Formula, Space group, System, Method, Result
KH3F4, #167, "neutral vacancy on the K sublattice (V_{K}), 32-atom supercell", GGA-PBE, net spin magnetic moment per cell 1 Bohr magnetons; maximum local spin moment 0.084 Bohr magnetons
ZrV2, I41/amd, "Na substituting for Zr, under +2.4% of biaxial strain in the (001) plane, 1 in 8", GGA-PBEsol, DOS within ~0.4 eV of EF 1.528 states/eV per atom